Relaxed structures from a DFT study of the etch step (*NH)(*O)SiF2 + HCl(g) → (*O)SiClF2···*NH2 (HCl adding across the Si-N back bond; once the site has reacted with 1 HF) on amorphous Si2N2O with 1.7 NH2, 3.4 OH and 3.4 NH per nm²

They can include metastable forms, forms that only their symmetry keeps from distorting, and reference structures, such as a clean host or a free molecule. Many lattices were held, and may come from another functional. Learned potentials proposed many of the starting structures, and made any amorphous part.

A slab (1 Cl, 2 F, 25 H, 38 N, 17 O and 35 Si atoms), relaxed in r2SCAN+rVV10 with the first 43 atoms held:
118
Lattice="10.922 0 0 0.0679 10.7905 0 0 0 25" pbc="T T F"
H 0.708 9.594 6
H 10.115 7.177 6.79
N 0.896 10.101 6.853
H 7.609 5.787 6.981
H 4.85 7.588 7.139
H 3.106 3.447 7.18
H 0.412 4.178 7.151
H 6.426 8.573 7.28
H 3.903 5.499 7.486
H 7.761 3.693 7.649
O 9.733 1.228 7.785
H 4.053 0.94 7.923
N 7.094 8.241 7.956
Si 10.594 10.637 7.956
N 2.712 3.195 8.079
Si 4.576 6.609 8.206
Si 7.427 6.565 8.23
Si 10.137 7.73 8.165
N 9.49 9.339 8.226
N 7.232 0.273 8.261
Si 1.631 9.395 8.302
H 3.095 9.39 8.338
N 7.762 3.069 8.437
Si 1.142 3.917 8.402
H 6.286 0.528 8.525
Si 8.35 1.501 8.583
N 0.922 7.84 8.628
Si 3.59 1.934 8.909
Si 7.85 9.495 8.861
N 6.018 6.035 9.082
N 8.939 6.819 9.06
N 0.775 10.541 9.269
N 3.588 7.161 9.469
O 0.424 2.97 9.571
N 1.164 5.246 9.554
Si 1.85 6.815 9.665
O 4.874 2.335 9.835
O 2.588 1.441 10.069
Si 8.107 3.356 10.133
N 8.503 1.684 10.305
N 9.365 4.446 10.44
Si 9.002 6.091 10.548
Si 0.161 4.258 10.594
Si 1.462 0.434 10.613
N 7.658 9.667 10.612
Si 6.154 5.46 10.716
N 6.688 3.83 10.956
Si 3.832 7.165 11.19
Si 7.775 0.546 11.265
Si 5.567 2.565 11.289
N 7.508 6.331 11.346
O 10.324 6.596 11.315
N 2.1 7.234 11.35
O 2.443 10.01 11.269
O 4.788 5.874 11.49
N 0.447 1.028 11.899
N 6.274 1.116 11.97
Si 1.793 8.756 12.066
N 0.127 9.082 12.075
O 4.396 8.348 12.159
O 4.586 3.353 12.289
N 0.379 4.006 12.349
Si 7.963 9.23 12.317
N 8.811 10.734 12.54
Si 10.413 7.625 12.582
Si 10.48 10.598 12.696
Si 0.819 2.407 12.899
Si 7.953 6.458 12.976
N 8.807 7.926 12.978
Si 5.898 0.191 13.445
N 2.439 2.275 13.352
N 6.622 9.345 13.398
Si 3.708 3.36 13.622
Si 10.668 5.038 13.722
N 8.894 5.185 13.71
N 0.33 6.696 13.735
N 2.307 8.62 13.717
Si 3.964 8.999 13.652
N 4.273 10.705 13.694
O 3.39 4.863 14.152
N 6.754 6.455 14.18
O 10.889 2.111 14.281
O 10.762 10.414 14.304
Si 3.225 1.137 14.42
O 6.579 0.967 14.72
O 6.808 3.629 14.747
Si 6.425 8.11 14.66
Si 7.56 5.038 14.81
Si 1.393 7.598 14.776
N 4.375 2.393 14.876
N 4.785 8.321 14.98
N 0.297 4.517 15.242
Si 0.309 0.836 15.26
Si 5.996 2.342 15.397
N 2.01 0.646 15.502
H 4.262 7.721 15.603
H 10.823 9.027 15.574
H 10.906 3.664 15.676
Si 3.277 5.264 15.714
N 2.388 6.682 15.85
H 0.324 5.251 15.938
O 7.427 8.31 15.949
O 0.535 8.385 15.924
H 2.297 10.766 16.231
F 4.763 5.522 16.263
H 7.571 9.213 16.253
O 10.417 0.757 16.628
N 7.871 5.35 16.557
F 2.767 4.144 16.696
H 8.17 6.319 16.71
H 2.157 6.947 16.804
H 8.559 4.64 17.027
H 10.131 1.567 17.117
N 6.187 2.465 17.068
H 6.988 5.215 17.061
H 7.111 2.437 17.494
H 5.469 2.137 17.695
Cl 9.449 3.282 17.922

A slab (2 F, 24 H, 38 N, 17 O and 35 Si atoms), relaxed in r2SCAN+rVV10 with the first 43 atoms held:
116
Lattice="10.922 0 0 0.0679 10.7905 0 0 0 25" pbc="T T F"
H 0.708 9.594 6
H 10.115 7.177 6.79
N 0.896 10.101 6.853
H 7.609 5.787 6.981
H 4.85 7.588 7.139
H 3.106 3.447 7.18
H 0.412 4.178 7.151
H 6.426 8.573 7.28
H 3.903 5.499 7.486
H 7.761 3.693 7.649
O 9.733 1.228 7.785
H 4.053 0.94 7.923
N 7.094 8.241 7.956
Si 10.594 10.637 7.956
N 2.712 3.195 8.079
Si 4.576 6.609 8.206
Si 7.427 6.565 8.23
Si 10.137 7.73 8.165
N 9.49 9.339 8.226
N 7.232 0.273 8.261
Si 1.631 9.395 8.302
H 3.095 9.39 8.338
N 7.762 3.069 8.437
Si 1.142 3.917 8.402
H 6.286 0.528 8.525
Si 8.35 1.501 8.583
N 0.922 7.84 8.628
Si 3.59 1.934 8.909
Si 7.85 9.495 8.861
N 6.018 6.035 9.082
N 8.939 6.819 9.06
N 0.775 10.541 9.269
N 3.588 7.161 9.469
O 0.424 2.97 9.571
N 1.164 5.246 9.554
Si 1.85 6.815 9.665
O 4.874 2.335 9.835
O 2.588 1.441 10.069
Si 8.107 3.356 10.133
N 8.503 1.684 10.305
N 9.365 4.446 10.44
Si 9.002 6.091 10.548
Si 0.161 4.258 10.594
Si 1.464 0.43 10.613
N 7.655 9.664 10.607
Si 6.16 5.463 10.72
N 6.689 3.831 10.951
Si 3.834 7.163 11.188
Si 7.772 0.541 11.257
Si 5.572 2.568 11.285
O 10.333 6.604 11.302
O 2.447 10.011 11.272
N 7.509 6.329 11.357
N 2.102 7.237 11.351
O 4.789 5.873 11.49
N 0.452 1.021 11.909
N 6.273 1.116 11.963
O 4.401 8.349 12.15
Si 1.805 8.757 12.075
N 0.139 9.087 12.107
O 4.583 3.362 12.274
N 0.395 4.006 12.343
Si 7.96 9.215 12.308
N 8.807 10.727 12.532
Si 10.412 7.621 12.58
Si 10.47 10.598 12.701
Si 0.838 2.412 12.88
Si 7.957 6.434 13.002
N 8.81 7.918 12.967
N 2.454 2.271 13.344
Si 5.917 0.184 13.435
N 6.623 9.339 13.388
Si 3.714 3.37 13.608
Si 10.659 5.041 13.712
N 8.908 5.169 13.696
N 0.336 6.7 13.734
N 2.328 8.62 13.723
Si 3.993 8.984 13.652
N 4.295 10.696 13.7
O 3.354 4.858 14.148
N 6.809 6.467 14.243
O 10.928 2.121 14.28
O 10.696 10.443 14.339
Si 3.255 1.137 14.399
O 6.613 0.972 14.7
O 6.793 3.655 14.71
Si 6.458 8.113 14.683
Si 1.403 7.59 14.768
N 4.388 2.404 14.861
Si 7.629 5.039 14.922
N 4.804 8.305 14.983
Si 0.353 0.843 15.231
N 0.321 4.52 15.233
Si 6.023 2.36 15.346
N 2.039 0.604 15.479
H 10.808 9.004 15.541
H 10.927 3.632 15.583
H 4.29 7.666 15.574
Si 3.233 5.236 15.715
H 0.143 5.227 15.937
N 2.384 6.678 15.854
O 0.563 8.418 15.912
O 7.447 8.45 15.95
H 2.3 10.544 16.002
H 7.567 9.391 16.122
F 4.709 5.447 16.291
N 8.09 5.143 16.544
O 10.478 0.926 16.646
F 2.701 4.111 16.697
H 2.161 6.953 16.805
H 8.27 6.058 16.934
N 6.216 2.352 17.039
H 7.575 4.552 17.186
H 0.089 1.143 17.415
H 6.925 1.781 17.472
H 5.4 2.44 17.624

A slab (1 Cl, 2 F, 25 H, 38 N, 17 O and 35 Si atoms), relaxed in r2SCAN+rVV10 with the first 43 atoms held:
118
Lattice="10.922 0 0 0.0679 10.7905 0 0 0 25" pbc="T T F"
H 0.708 9.594 6
H 10.115 7.177 6.79
N 0.896 10.101 6.853
H 7.609 5.787 6.981
H 4.85 7.588 7.139
H 3.106 3.447 7.18
H 0.412 4.178 7.151
H 6.426 8.573 7.28
H 3.903 5.499 7.486
H 7.761 3.693 7.649
O 9.733 1.228 7.785
H 4.053 0.94 7.923
N 7.094 8.241 7.956
Si 10.594 10.637 7.956
N 2.712 3.195 8.079
Si 4.576 6.609 8.206
Si 7.427 6.565 8.23
Si 10.137 7.73 8.165
N 9.49 9.339 8.226
N 7.232 0.273 8.261
Si 1.631 9.395 8.302
H 3.095 9.39 8.338
N 7.762 3.069 8.437
Si 1.142 3.917 8.402
H 6.286 0.528 8.525
Si 8.35 1.501 8.583
N 0.922 7.84 8.628
Si 3.59 1.934 8.909
Si 7.85 9.495 8.861
N 6.018 6.035 9.082
N 8.939 6.819 9.06
N 0.775 10.541 9.269
N 3.588 7.161 9.469
O 0.424 2.97 9.571
N 1.164 5.246 9.554
Si 1.85 6.815 9.665
O 4.874 2.335 9.835
O 2.588 1.441 10.069
Si 8.107 3.356 10.133
N 8.503 1.684 10.305
N 9.365 4.446 10.44
Si 9.002 6.091 10.548
Si 0.161 4.258 10.594
Si 1.463 0.434 10.612
N 7.657 9.665 10.61
Si 6.16 5.459 10.719
N 6.688 3.829 10.952
Si 3.832 7.154 11.186
Si 7.769 0.546 11.257
Si 5.566 2.568 11.287
O 10.325 6.608 11.306
N 2.103 7.237 11.349
O 2.447 10.004 11.264
N 7.508 6.328 11.359
O 4.789 5.868 11.49
N 0.455 1.028 11.901
N 6.264 1.11 11.95
Si 1.776 8.756 12.056
N 0.119 9.09 12.084
O 4.426 8.327 12.166
O 4.583 3.353 12.285
N 0.391 4.004 12.346
Si 7.965 9.232 12.313
N 8.809 10.74 12.534
Si 10.404 7.626 12.583
Si 10.476 10.611 12.699
Si 0.847 2.409 12.896
Si 7.949 6.447 13.001
N 8.803 7.929 12.978
N 2.46 2.245 13.37
N 6.627 9.366 13.4
Si 5.923 0.223 13.452
Si 3.72 3.347 13.628
Si 3.949 9.041 13.587
Si 10.66 5.043 13.72
N 8.898 5.2 13.727
N 0.339 6.701 13.722
N 2.313 8.631 13.7
N 4.3 10.707 13.738
O 3.351 4.842 14.147
N 6.794 6.523 14.241
O 10.909 2.118 14.275
O 10.744 10.443 14.319
Si 3.254 1.147 14.495
O 6.632 1.047 14.665
Si 6.505 8.16 14.685
O 6.763 3.733 14.786
Si 1.396 7.595 14.766
N 4.401 2.406 14.892
Si 7.628 5.091 14.961
N 4.759 8.316 14.996
N 0.336 4.532 15.231
Si 0.344 0.853 15.258
H 4.303 7.462 15.327
Si 6.036 2.394 15.402
H 10.834 9.036 15.531
N 2.014 0.67 15.557
H 0.089 3.631 15.603
Si 3.22 5.218 15.718
N 2.418 6.695 15.817
H 4.651 9.028 15.824
H 0.209 5.236 15.949
O 0.536 8.395 15.899
O 7.266 8.54 16.063
F 4.7 5.475 16.268
H 2.296 0.14 16.38
N 8.112 5.248 16.572
H 6.789 9.195 16.612
H 9.538 0.752 16.653
O 10.484 0.929 16.67
F 2.681 4.11 16.693
H 8.532 6.127 16.849
H 2.34 7.076 16.757
N 6.283 2.419 17.072
Cl 4.747 10.265 17.198
H 7.428 4.969 17.266
H 7.193 2.662 17.439
H 5.862 1.664 17.605

A slab (1 Cl, 2 F, 25 H, 38 N, 17 O and 35 Si atoms), relaxed in r2SCAN+rVV10 with the first 43 atoms held:
118
Lattice="10.922 0 0 0.0679 10.7905 0 0 0 25" pbc="T T F"
H 0.708 9.594 6
H 10.115 7.177 6.79
N 0.896 10.101 6.853
H 7.609 5.787 6.981
H 4.85 7.588 7.139
H 3.106 3.447 7.18
H 0.412 4.178 7.151
H 6.426 8.573 7.28
H 3.903 5.499 7.486
H 7.761 3.693 7.649
O 9.733 1.228 7.785
H 4.053 0.94 7.923
N 7.094 8.241 7.956
Si 10.594 10.637 7.956
N 2.712 3.195 8.079
Si 4.576 6.609 8.206
Si 7.427 6.565 8.23
Si 10.137 7.73 8.165
N 9.49 9.339 8.226
N 7.232 0.273 8.261
Si 1.631 9.395 8.302
H 3.095 9.39 8.338
N 7.762 3.069 8.437
Si 1.142 3.917 8.402
H 6.286 0.528 8.525
Si 8.35 1.501 8.583
N 0.922 7.84 8.628
Si 3.59 1.934 8.909
Si 7.85 9.495 8.861
N 6.018 6.035 9.082
N 8.939 6.819 9.06
N 0.775 10.541 9.269
N 3.588 7.161 9.469
O 0.424 2.97 9.571
N 1.164 5.246 9.554
Si 1.85 6.815 9.665
O 4.874 2.335 9.835
O 2.588 1.441 10.069
Si 8.107 3.356 10.133
N 8.503 1.684 10.305
N 9.365 4.446 10.44
Si 9.002 6.091 10.548
Si 0.161 4.258 10.594
Si 1.46 0.434 10.613
N 7.654 9.673 10.612
Si 6.159 5.466 10.718
N 6.689 3.833 10.953
Si 3.835 7.167 11.189
Si 7.782 0.546 11.267
Si 5.571 2.574 11.28
O 10.334 6.596 11.303
N 2.105 7.237 11.35
O 2.445 10.017 11.279
N 7.506 6.331 11.353
O 4.791 5.877 11.491
N 0.435 1.026 11.893
N 6.284 1.135 11.986
Si 1.799 8.756 12.072
N 0.132 9.079 12.074
O 4.404 8.35 12.157
O 4.569 3.375 12.251
N 0.381 4.002 12.349
Si 7.967 9.221 12.311
N 8.813 10.73 12.543
Si 10.412 7.62 12.576
Si 10.482 10.59 12.693
Si 0.804 2.402 12.889
Si 7.95 6.436 12.997
N 8.808 7.917 12.96
N 2.435 2.259 13.314
Si 5.912 0.181 13.435
N 6.632 9.354 13.398
Si 3.668 3.381 13.562
Si 10.648 5.045 13.717
N 8.896 5.171 13.69
N 0.332 6.701 13.733
N 2.32 8.617 13.721
Si 3.981 8.983 13.658
N 4.296 10.698 13.693
O 3.301 4.858 14.114
N 6.806 6.489 14.246
O 10.914 2.106 14.298
O 10.772 10.414 14.3
Si 3.237 1.134 14.373
O 6.587 0.973 14.743
Si 6.459 8.135 14.693
N 4.387 2.425 14.806
O 6.859 3.695 14.832
Si 1.394 7.594 14.777
Si 7.664 5.128 14.975
N 4.802 8.32 14.991
Si 6.009 2.401 15.245
N 0.294 4.531 15.243
Si 0.344 0.819 15.26
N 2.051 0.631 15.471
H 0.028 3.633 15.61
H 4.292 7.669 15.575
H 10.815 9.009 15.61
Si 3.19 5.211 15.692
N 2.391 6.674 15.849
H 0.13 5.239 15.95
O 0.563 8.393 15.936
O 7.45 8.46 15.956
H 7.665 9.385 16.117
H 2.34 10.696 16.146
F 4.685 5.355 16.254
F 2.663 4.067 16.649
N 8.025 5.404 16.582
O 10.543 0.719 16.669
H 2.18 6.953 16.802
H 8.223 6.35 16.879
H 9.987 1.399 17.127
N 6.115 2.409 17.056
H 8.415 4.686 17.19
H 7.151 2.446 17.431
H 5.669 3.262 17.404
H 5.651 1.619 17.5
Cl 8.851 2.673 18.107

A slab (1 Cl, 2 F, 25 H, 38 N, 17 O and 35 Si atoms), relaxed in r2SCAN+rVV10 with the first 43 atoms held:
118
Lattice="10.922 0 0 0.0679 10.7905 0 0 0 25" pbc="T T F"
H 0.708 9.594 6
H 10.115 7.177 6.79
N 0.896 10.101 6.853
H 7.609 5.787 6.981
H 4.85 7.588 7.139
H 3.106 3.447 7.18
H 0.412 4.178 7.151
H 6.426 8.573 7.28
H 3.903 5.499 7.486
H 7.761 3.693 7.649
O 9.733 1.228 7.785
H 4.053 0.94 7.923
N 7.094 8.241 7.956
Si 10.594 10.637 7.956
N 2.712 3.195 8.079
Si 4.576 6.609 8.206
Si 7.427 6.565 8.23
Si 10.137 7.73 8.165
N 9.49 9.339 8.226
N 7.232 0.273 8.261
Si 1.631 9.395 8.302
H 3.095 9.39 8.338
N 7.762 3.069 8.437
Si 1.142 3.917 8.402
H 6.286 0.528 8.525
Si 8.35 1.501 8.583
N 0.922 7.84 8.628
Si 3.59 1.934 8.909
Si 7.85 9.495 8.861
N 6.018 6.035 9.082
N 8.939 6.819 9.06
N 0.775 10.541 9.269
N 3.588 7.161 9.469
O 0.424 2.97 9.571
N 1.164 5.246 9.554
Si 1.85 6.815 9.665
O 4.874 2.335 9.835
O 2.588 1.441 10.069
Si 8.107 3.356 10.133
N 8.503 1.684 10.305
N 9.365 4.446 10.44
Si 9.002 6.091 10.548
Si 0.161 4.258 10.594
Si 1.462 0.435 10.613
N 7.66 9.665 10.609
Si 6.157 5.463 10.717
N 6.69 3.834 10.948
Si 3.834 7.169 11.193
Si 7.777 0.542 11.26
Si 5.578 2.565 11.278
N 7.505 6.332 11.348
O 10.334 6.571 11.323
O 2.439 10.011 11.271
N 2.1 7.227 11.352
O 4.792 5.881 11.492
N 0.45 1.033 11.903
N 6.276 1.117 11.949
Si 1.795 8.75 12.064
N 0.126 9.068 12.06
O 4.382 8.359 12.163
O 4.581 3.361 12.255
Si 7.957 9.226 12.317
N 0.364 3.993 12.376
N 8.819 10.728 12.534
Si 10.4 7.62 12.578
Si 10.485 10.588 12.682
Si 0.826 2.388 12.924
Si 7.92 6.446 12.996
N 8.8 7.916 12.963
Si 5.911 0.214 13.437
N 2.45 2.294 13.367
N 6.615 9.365 13.386
Si 3.735 3.372 13.6
Si 10.559 5.052 13.639
N 8.847 5.167 13.693
N 0.313 6.668 13.74
N 2.3 8.618 13.718
Si 3.962 9.016 13.66
N 4.284 10.725 13.696
O 3.386 4.888 14.102
N 6.766 6.514 14.224
O 10.826 10.414 14.267
Si 3.262 1.163 14.44
O 0.027 2.124 14.351
O 6.622 1.025 14.666
Si 6.434 8.162 14.688
O 6.809 3.708 14.838
Si 1.376 7.601 14.768
N 4.405 2.434 14.864
Si 7.567 5.135 14.988
N 4.78 8.346 14.987
Si 0.357 0.789 15.281
Si 6.032 2.369 15.408
N 10.898 4.502 15.364
N 2.06 0.662 15.528
H 0.885 4.085 15.571
H 4.276 7.775 15.649
Si 3.296 5.275 15.666
H 10.768 8.985 15.673
H 10.219 3.835 15.813
N 2.348 6.644 15.828
H 10.816 5.342 15.947
O 0.524 8.351 15.939
O 7.417 8.472 15.957
H 2.306 0.055 16.302
F 4.716 5.441 16.332
H 7.465 9.386 16.259
F 2.608 4.099 16.496
N 8.023 5.549 16.535
O 10.488 0.57 16.642
H 8.051 6.523 16.805
H 2.128 6.903 16.787
H 10.132 1.357 17.142
N 6.139 2.172 17.08
H 8.299 4.878 17.244
H 7.058 2.255 17.509
H 5.44 2.619 17.656
Cl 9.453 3.058 17.676
